First-principles data

| Formula | System | Method | Remark | ¹¹⁵In nuclear quadrupole coupling constant (C_Q) [MHz] | Asymmetry parameter of the nuclear quadrupole interaction |
|---|---|---|---|---|---|
| a-InGaZnO4 (low density, 4.75 g/cc) | In atom (bonded to 5 O; 3.96 Å from the defect) at an O vacancy (charge 0; the missing O was bonded to 2 In and 1 Ga; nearest metals Ga at 1.6 Å, In at 1.8 Å, In at 2.4 Å, Ga at 3.4 Å and In at 3.6 Å) | r²SCAN | such values missed their lab check, which had only other elements; a learned potential made the glass | 230 | 0.58 |